First-principles data

* WO₃ (P2₁/c), window: 50 200: HSE06 HSE06 frequency of the strongest IR mode between 50 and 200 cm⁻¹ 131 cm^-1, HSE06 infrared intensity of the strongest line in the 50–200 cm⁻¹ range 2289 km/mol per formula unit, volume-normalised total infrared band strength in the range 50–200 cm⁻¹ at the HSE06 level 41.16 km/mol per Å³, strength of the dominant infrared absorption band in the 50–200 cm⁻¹ window normalised to the summed band strength of the whole spectrum, from the HSE06 hybrid functional 26 %, HSE06 maximum zone-center phonon frequency without the non-analytical term correction 1113 cm^-1